First-principles data

compound, symmetry, case, functional, remark, result
HfTi5N6, P-1, -, DFT (r2SCAN), -, density of states within about 0.4 eV of the Fermi energy 0.390 states/eV per atom
In4GaAs3N8, P3m1, -, BLYP, -, density of states within about 0.4 eV of the Fermi energy 0.114 states/eV per atom
Co2Ni3Si10, C2/m, -1% biaxial strain in the (001) plane, DFT (PBE), -, "density of states within about 0.4 eV of the Fermi energy 0.178 states/eV per atom; strain energy per atom 2.176 meV per atom; average in-plane normal stress (+ tensile, − compressive) -2.780 GPa"
AgIn, Imma, -, DFT (PBE), -, density of states within about 0.4 eV of the Fermi energy 0.322 states/eV per atom
Co1 Mn1 Pt2, Pmmm, -, DFT (PBEsol), -, density of states within about 0.4 eV of the Fermi energy 1.009 states/eV per atom; maximum spin magnetic moment on a single atom 3.340 Bohr magnetons
Mo3 Re1 S8, P-6m2, at a pressure of 3 GPa, PBE+D3(BJ), -, density of states within about 0.4 eV of the Fermi energy 0.247 states/eV per atom
C5 Mo6, C2/m, -, DFT (r2SCAN), -, density of states within about 0.4 eV of the Fermi energy 0.577 states/eV per atom
Si7Ge3Sn4, R3m, at 1.5 GPa, LAK, doubtful, density of states within about 0.4 eV of the Fermi energy 0.079 states/eV per atom